crystal; symmetry; theory; theoretical VBM–CBM gap [eV]
Li4PbTiO6; C2; HSE06; 3.74